Simulation summary

MnRhNiGe (F-43m) by r2SCAN -> V/N 13.1 Å³ per atom